Calculated properties

LaAuGa2 (C2/m) | GGA-PBEsol | calculated band gap 0.00 eV
Ti5NbIr6 (No. 71) | r2SCAN+SOC (remark: doubtful: it includes the strain energy of another functional's geometry) | ΔH_f -0.92 eV per atom
WMoS3Se (P2/m), sheet, 1 layer | r2SCAN+D3(BJ) (remark: doubtful) | E_vac − E_CBM 3.92 eV
Ba2ScTiO6 (Fm-3m) | AM05 (remark: doubtful) | ΔH_f -2.96 eV per atom
La2NiPdZn (No. 8) | MACE-MPA-0 (machine-learned potential) | Debye temperature from elastic constants 184.8 K
Ba4N2HBr (No. 166) | GGA-PBEsol | hole eff. mass (directional harmonic avg.) 1.226 mₑ | Hill shear modulus 19.64 GPa | polycrystalline Young's modulus (Hill) 50.49 GPa | elastic stiffness constant C11 68.53 GPa | elastic stiffness constant C12 27.07 GPa
Pd2In (Pnma), (010) surface, 6.3 Å film | GGA-PBEsol | E_vac − E_F 4.61 eV
copper germanium telluride (No. 8), Re atom occupying a Ge lattice site (Re_Ge), 1/5 substitution | HSE | density of states N(E) averaged over approximately E_F ± 0.4 eV 0.133 states/eV per atom
Ti2NiAu (P4mm), Pd substituting for Ni, 1 in 8 | r²SCAN | a-axis lattice constant 3.181 angstrom | unit cell dimension c 6.027 angstrom | mean distance between the dopant and its 14 nearest neighbours 2.885 angstrom | lattice volume change on a per-atom basis 1.025 %
HfTaCN (No. 166), (11-20) slab, 4.8-Å-thick slab | r²SCAN | E_surf 3.24 J/m^2
Al2S3 (Cmc21) | r2SCAN+rVV10 | ΔH_f -1.31 eV per atom; vs experiment: Al2S3 (P61): formation enthalpy = -172.9 kcal/mol (298 K, combustion microbomb calorimetry)
ordered Sn0.25Ge0.75 (No. 10) | GGA-PBEsol | V/N 25.8 Å3/atom